Simulation summary

transition-state theory on HSE06-D3(BJ)//r²SCAN+rVV10 gives the etch step (*O)2SiF2 + Cl(g) → (*O)SiClF2 + *O• (Cl• breaking the Si-O back bond, from the Si side) on α-quartz SiO2(0001) surface with a coverage of 9.7 F per nm² (periodic surface cell, 1.44 nm² in area) (remark: this method missed its lab check on barriers; semilocal DFT tends to lower or remove radicals' barriers; without the halogen atom's spin-orbit coupling) a log10 of the pseudo-first-order rate constant in s⁻¹ per free site, from the gas at 1 Torr and 25 °C of -20.3, a log10 of the pseudo-first-order rate constant in s⁻¹ per free site, from the gas at 1 Torr and 250 °C of -9.7 and a log10 of the pseudo-first-order rate constant in s⁻¹ per free site, from the gas at 1 Torr and 600 °C of -3.9.

transition-state theory on RPBE//r²SCAN+rVV10 gives the reaction H2S(g) → SH* + H* (dissociative adsorption; SH goes to the Ge adatom and H to the Ge rest atom) at an adatom and the nearest rest atom (bare Ge and bare Ge) on clean Ge(111) 2×2 surface with Ge adatoms (slab model with a 1.66 nm² lateral cell) (remark: r2SCAN+rVV10 missed its lab check on barriers) a lg(r/s⁻¹) per free surface site, gas → TS, 1 Torr, 300 °C of -0.9, a lg(r/s⁻¹) per free surface site, gas → TS, 1 Torr, 400 °C of -0.4 and a lg(r/s⁻¹) per free surface site, gas → TS, 1 Torr, 500 °C of 0.0.